Simulation summary

We ran the free ion's multiplets on Cd₃Ni₂Tm₂ (Cmmm, No. 65) and found that its 300 K effective moment of the f-block ion in the free-ion limit is 7.6 μ_B.